Simulation summary

Formula  Symmetry  Method  Compression modulus [GPa]
Ga1 Mg4 Sr5  P4/mmm  DFT (r2SCAN)  23